First-principles data

According to HSEsol, Zr$_2$C (R$\bar{3}$m, #166) has a DOS near E$_F$ (about ±0.2 eV) of 0.407 states/eV per atom and a mean magnitude of the group velocity on the Fermi surface of 5.122 10⁵ m/s.
According to GW (G0W0 from PBEsol), N$_2$O (Pnma, #62) (at 2 GPa) has a calculated bandgap of 10.09 eV.
At the PBEsol level, LaYV2O8 (I-4) (-2% biaxial strain in the (100) plane) shows a calculated E$_g$ (direct) of 2.846 eV.
At the LDA level, BaSrPt (I4mm, #107) shows a formation energy from the elements of -0.56 eV per atom.
According to MACE-MPA-0 (machine-learned potential), Ca$_2$AuO$_2$Br (R$\bar{3}$m, #166) has an arithmetic mean of the Voigt and Reuss shear moduli of 22.24 GPa, a modulus of elasticity (Hill average) of 59.09 GPa, an elastic stiffness constant C$_{11}$ of 93.54 GPa, an elastic stiffness constant C$_{12}$ of 48.19 GPa, an elastic stiffness constant C$_{13}$ of 31.60 GPa and an elastic stiffness constant C$_{33}$ of 107.1 GPa.
At the PBEsol level, La3Zr2N4 (P-3m1) (remark: without LO-TO splitting) shows a highest Γ-point phonon frequency of 513 cm-1.
At the LDA level, ZrAlC$_2$ (P4/mmm, #123) shows a mean atomic volume of 11.3 Å³/atom.
At the r2SCAN+SOC level, CsRbPdH4 (Pmmm) shows a m$_e$* of 0.36 m_0.